{"formula": "2H-molybdenum disulfide", "case": "phosphorus-hydrogen pair (P(S)–H(i)), 2H, expt. lattice, 0 charge state", "xc": "r2SCAN meta-GGA", "remark": "such values missed their lab check, which had only other elements", "S 2p binding-energy shift from the defect-free crystal in the initial-state approximation (average of 5 atoms 4.9 Å from the defect center) [eV]": -0.07}